Calculated properties

Calculations on H6IrK2Rb (Fm-3m) with PBEsol yield an electron effective mass m* of 0.46 m₀.